{"compound": "silanol-terminated SiO2 (α-cristobalite, (101) face) with 4.9 single ≡Si–OH sites per nm²", "system": "surface O atom (bonded to H and Si, and to Fe of the adsorbate; level with the adsorbate-free surface's top heavy atom) beside the adsorbed product of the step O-H* + Fe(iPr-amd)2 → O-Fe(iPr-amd)* + HiPr-amd (iPr-amd = N,N'-diisopropylacetamidinato), 0.61 nm⁻² coverage", "method": "r²SCAN ΔSCF on r²SCAN+rVV10 geometries", "remark": "its lab check passed, but had no case like this; the product may have lower forms; less sure, as electrons probably drifted into a level that the hole pulls down", "O 1s BE (vs. E_vac of the adsorbate-free surface, one-point calibration to experiment) [eV]": 539.04, "O 1s BE shift from the substrate signal [eV]": 1.07, "final-state (screening) contribution to the O 1s binding energy shift from the substrate line [eV]": 0.13}
{"compound": "bare monoclinic-phase HfO2 (001) substrate", "system": "surface O atom (bonded to 2 Hf, and to Zn of the adsorbate; level with the adsorbate-free surface's top heavy atom; one of 2 alike) beside intact adsorbed ZnEt2, 0.95 nm⁻² coverage", "method": "r²SCAN ΔSCF on r²SCAN+rVV10 geometries", "remark": "its lab check passed, but had no case like this; the surface is metastable, as it has a lower form", "O 1s BE (vs. E_vac of the adsorbate-free surface, one-point calibration to experiment) [eV]": 535.36, "O 1s BE shift from the substrate signal [eV]": -0.68, "initial-state contribution to the substrate-referenced oxygen 1s binding-energy shift [eV]": -0.64, "final-state (screening) contribution to the O 1s binding energy shift from the substrate line [eV]": -0.04}